HSE06 on r2SCAN geometries gives a Zn atom (bonded to 5 O; 3.78 Å from the defect) at an O vacancy holding one H (charge -1; as H on metal; the missing O was bonded to 1 Ga and 2 Zn; nearest metals Ga at 1.6 Å, Zn at 1.7 Å, Zn at 2.3 Å, Zn at 3.1 Å and Zn at 3.2 Å) in amorphous oxide with a metal composition of In:Ga:Zn = 1:1:4 (remark: such values missed their lab check; a learned potential made the glass; metals trap two of the electrons, and in HSE06 such forms are almost never as stable as charge +1) a ⁶⁷Zn quadrupole coupling C_Q (eQV_zz/h) of -15.8 MHz.
LAK on r2SCAN geometries predicts that a Zn atom (bonded to 4 O at 1.94 to 2.20 Å) in amorphous oxide with a metal composition of In:Ga:Zn = 1:1:2 (non-defective cell, melt-quench realization 7) (remark: such values missed their lab check; a learned potential made the glass) has a ⁶⁷Zn quadrupole coupling C_Q (eQV_zz/h) of 30.4 MHz.
r²SCAN gives a Zn atom (bonded to 4 O; 3.36 Å from the defect) at an O vacancy (charge 0; the missing O was bonded to 4 Zn; nearest metals Zn at 1.5 Å, Zn at 1.5 Å, Zn at 1.9 Å, Zn at 2.4 Å and Zn at 3.4 Å) in amorphous Ga-Zn oxide (Ga:Zn = 1:5) (remark: such values missed their lab check; a learned potential made the glass) a ⁶⁷Zn quadrupole coupling C_Q (eQV_zz/h) of -15.8 MHz and an electric-field-gradient (EFG) asymmetry η of 0.73.
r²SCAN gives a Zn atom (neighbours O at 1.89, 2.04, 2.07, 2.11 and 2.37 Å; nearest metal Zn at 2.93 Å; 2.5 Å from the defect) at interstitial H (charge +1; as a hydroxyl; nearest metals In at 2.5 Å, Zn at 2.5 Å, Zn at 2.5 Å, Ga at 2.8 Å and Zn at 3.1 Å) in glassy InGaZnO₄ (remark: such values missed their lab check; a learned potential made the glass) a ⁶⁷Zn quadrupole coupling C_Q (eQV_zz/h) of -17.6 MHz and an electric-field-gradient (EFG) asymmetry η of 0.15.
r²SCAN predicts that a Zn atom (bonded to 4 O; 2.85 Å from the defect) at two interstitial H from a split H2 (charge 0; as one H on metal and a hydroxyl; the metals nearest to either H are Zn at 1.6 Å, Zn at 2.4 Å, Zn at 2.5 Å, In at 2.6 Å and In at 2.7 Å) in In-Zn-O in the amorphous phase (In:Zn at. ratio 1:5) (remark: such values missed their lab check; a learned potential made the glass; includes a lasting rearrangement of the glass) has a ⁶⁷Zn quadrupole coupling C_Q (eQV_zz/h) of 9.7 MHz and an electric-field-gradient (EFG) asymmetry η of 0.84.
HSE06 on r2SCAN geometries predicts that a Zn atom (bonded to 4 O; 3.26 Å from the defect) at interstitial H (charge -1; as H on metal; nearest metals In at 1.8 Å, In at 2.0 Å, Zn at 2.4 Å, Zn at 2.7 Å and In at 3.2 Å) in amorphous In-Ga-Zn oxide (In:Ga:Zn = 2:1:2) (remark: such values missed their lab check; a learned potential made the glass; usually not the lowest form at this charge) has a ⁶⁷Zn quadrupole coupling C_Q (eQV_zz/h) of -10.3 MHz.
HSE06 on r2SCAN geometries gives a Zn atom (bonded to 4 O; 3.34 Å from the defect) at an O vacancy holding one H (charge -1; as H on metal; the missing O was bonded to 2 In and 2 Zn; nearest metals Zn at 1.8 Å, In at 1.8 Å, Zn at 2.3 Å, In at 2.3 Å and Zn at 3.3 Å) in amorphous In-Zn oxide (In:Zn = 2:1) (remark: such values missed their lab check; a learned potential made the glass; the structure isn't a minimum in HSE06; it may ionize in a larger cell; metals trap two of the electrons, and in HSE06 such forms are almost never as stable as charge +1; the sign means little, as η is near 1) a ⁶⁷Zn quadrupole coupling C_Q (eQV_zz/h) of 22.4 MHz.
LAK on r2SCAN geometries gives a Zn atom (bonded to 4 O; 3.42 Å from the defect) at interstitial H (charge -1; as a hydroxyl; nearest metals Ga at 2.4 Å, Ga at 2.5 Å, Ga at 2.6 Å, Ga at 2.8 Å and Zn at 3.0 Å) in Ga-Zn-O in the amorphous phase (Ga:Zn at. ratio 2:1) (remark: such values missed their lab check; a learned potential made the glass; metals trap two of the electrons; includes a lasting rearrangement of the glass) a ⁶⁷Zn quadrupole coupling C_Q (eQV_zz/h) of 24.7 MHz.
r2SCAN with semicore states predicts that a Zn atom (bonded to 4 O at 1.91 to 1.97 Å) in In-Zn-O in the amorphous phase (In:Zn at. ratio 1:3) (non-defective cell, melt-quench realization 7) (remark: such values missed their lab check; a learned potential made the glass) has a ⁶⁷Zn quadrupole coupling C_Q (eQV_zz/h) of -14.9 MHz.
r²SCAN predicts that a Zn atom (bonded to 4 O; to 5 O without the defect; 2.64 Å from the defect) at interstitial H (charge -1; as a hydroxyl; nearest metals Zn at 2.5 Å, Ga at 2.5 Å, Zn at 2.6 Å, Zn at 2.7 Å and Zn at 3.0 Å) in amorphous Ga-Zn oxide (Ga:Zn = 1:2) (remark: such values missed their lab check; a learned potential made the glass; metals trap two of the electrons, and in HSE06 such forms are almost never as stable as charge +1; includes a lasting rearrangement of the glass) has a ⁶⁷Zn quadrupole coupling C_Q (eQV_zz/h) of 38.5 MHz and an electric-field-gradient (EFG) asymmetry η of 0.29.
LAK on r2SCAN geometries predicts that a Zn atom (bonded to 4 O at 1.90 to 2.04 Å) (the higher in coupling of 2 such) in Ga-Zn-O in the amorphous phase (Ga:Zn at. ratio 1:1) (non-defective cell, melt-quench realization 8) (remark: such values missed their lab check; a learned potential made the glass; the sign means little, as η is near 1) has a ⁶⁷Zn quadrupole coupling C_Q (eQV_zz/h) of 21.2 MHz.
r²SCAN gives a Zn atom (bonded to 3 O; to 4 O without the defect; 2.92 Å from the defect) at an O vacancy (charge 0; the missing O was bonded to 2 Ga and 1 Zn; nearest metals Ga at 0.9 Å, Ga at 2.0 Å, Zn at 2.2 Å, Zn at 2.9 Å and Ga at 3.2 Å) in amorphous oxide with a metal composition of In:Ga:Zn = 2:3:1 (remark: such values missed their lab check; a learned potential made the glass; includes a lasting rearrangement of the glass) a ⁶⁷Zn quadrupole coupling C_Q (eQV_zz/h) of 46.4 MHz and an electric-field-gradient (EFG) asymmetry η of 0.11.
r2SCAN with semicore states gives a Zn atom (bonded to 4 O at 1.89 to 2.07 Å) in amorphous oxide with a metal composition of In:Ga:Zn = 1:3:6 (non-defective cell, melt-quench realization 7) (remark: such values missed their lab check; a learned potential made the glass) a ⁶⁷Zn quadrupole coupling C_Q (eQV_zz/h) of 16.0 MHz.
LAK on r2SCAN geometries gives a Zn atom (bonded to 4 O; 2.82 Å from the defect) at an O vacancy holding one H (charge -1; as H on metal; the missing O was bonded to 4 In; nearest metals In at 2.0 Å, In at 2.0 Å, In at 2.5 Å, In at 2.5 Å and Zn at 3.4 Å) in amorphous oxide with a metal composition of In:Ga:Zn = 10:1:1 (remark: such values missed their lab check; a learned potential made the glass; it may ionize in a larger cell; metals trap two of the electrons, and in HSE06 such forms are almost never as stable as charge +1) a ⁶⁷Zn quadrupole coupling C_Q (eQV_zz/h) of 20.5 MHz.
r²SCAN gives a Zn atom (bonded to 4 O; 3.02 Å from the defect) at interstitial H (charge +1; as a hydroxyl; nearest metals Zn at 2.4 Å, In at 2.7 Å, In at 2.7 Å, Zn at 2.9 Å and Zn at 3.0 Å) in amorphous oxide with a metal composition of In:Ga:Zn = 2:1:3 (remark: such values missed their lab check; a learned potential made the glass) a ⁶⁷Zn quadrupole coupling C_Q (eQV_zz/h) of 32.0 MHz and an electric-field-gradient (EFG) asymmetry η of 0.57.
HSE06 on r2SCAN geometries gives a Zn atom (bonded to 4 O; 3.57 Å from the defect) at an O vacancy with one H 3.6 Å away (charge -1; as H on metal; the missing O was bonded to 1 In and 3 Zn; the metals nearest to the vacant site are In at 2.0 Å, Zn at 2.1 Å, In at 2.4 Å, In at 2.6 Å and Zn at 3.1 Å) in In-Zn-O in the amorphous phase (In:Zn at. ratio 1:1) (remark: such values missed their lab check; a learned potential made the glass; it may ionize in a larger cell; metals trap two of the electrons, and in HSE06 such forms are almost never as stable as charge +1) a ⁶⁷Zn quadrupole coupling C_Q (eQV_zz/h) of -18.8 MHz.
HSE06 on r2SCAN geometries gives a Zn atom (bonded to 5 O; to 4 O without the defect; 2.70 Å from the defect) at interstitial H (charge -1; as H on metal; nearest metals Zn at 1.6 Å, In at 2.0 Å, Zn at 2.7 Å, Zn at 2.8 Å and Zn at 3.1 Å) in amorphous In-Ga-Zn oxide (In:Ga:Zn = 4:2:3) (remark: such values missed their lab check; a learned potential made the glass; usually not the lowest form at this charge; includes a lasting rearrangement of the glass) a ⁶⁷Zn quadrupole coupling C_Q (eQV_zz/h) of 20.0 MHz.
LAK on r2SCAN geometries gives a Zn atom (bonded to 5 O; to 4 O without the defect; 3.76 Å from the defect) at an O vacancy holding one H (charge -1; as H on metal; the missing O was bonded to 2 In and 2 Zn; nearest metals Zn at 1.8 Å, Zn at 1.9 Å, In at 2.1 Å, In at 2.6 Å and Zn at 3.7 Å) in amorphous oxide with a metal composition of In:Ga:Zn = 3:1:1 (remark: such values missed their lab check; a learned potential made the glass; it may ionize in a larger cell; metals trap two of the electrons, and in HSE06 such forms are almost never as stable as charge +1; the sign means little, as η is near 1) a ⁶⁷Zn quadrupole coupling C_Q (eQV_zz/h) of 17.6 MHz.
LAK on r2SCAN geometries gives a Zn atom (bonded to 3 O and 1 H; to 4 O without the defect; 1.81 Å from the defect) at an O vacancy holding one H (charge -1; as H on metal; the missing O was bonded to 2 In, 1 Ga and 1 Zn; nearest metals Zn at 1.8 Å, Ga at 2.0 Å, In at 2.2 Å, In at 2.6 Å and In at 3.3 Å) in amorphous oxide with a metal composition of In:Ga:Zn = 3:2:1 (remark: such values missed their lab check; a learned potential made the glass; it may ionize in a larger cell; metals trap two of the electrons, and in HSE06 such forms are almost never as stable as charge +1; includes a lasting rearrangement of the glass) a ⁶⁷Zn quadrupole coupling C_Q (eQV_zz/h) of 30.0 MHz.
HSE06 on r2SCAN geometries predicts that a Zn atom (bonded to 5 O; 3.78 Å from the defect) at an O vacancy (charge 0; the missing O was bonded to 3 In; nearest metals In at 1.5 Å, In at 2.2 Å, In at 2.6 Å, In at 3.5 Å and Zn at 3.5 Å) in amorphous In-Ga-Zn oxide (In:Ga:Zn = 5:1:6) (remark: such values missed their lab check; a learned potential made the glass; includes a lasting rearrangement of the glass) has a ⁶⁷Zn quadrupole coupling C_Q (eQV_zz/h) of -25.0 MHz.
LAK on r2SCAN geometries gives a Zn atom (bonded to 4 O; to 5 O without the defect; 1.80 Å from the defect) at an O vacancy (charge 0; the missing O was bonded to 1 In and 3 Zn; nearest metals Zn at 1.5 Å, Zn at 1.7 Å, Zn at 1.8 Å, In at 2.8 Å and In at 2.9 Å) in amorphous In-Zn oxide (In:Zn = 1:2) (remark: such values missed their lab check; a learned potential made the glass) a ⁶⁷Zn quadrupole coupling C_Q (eQV_zz/h) of -24.2 MHz.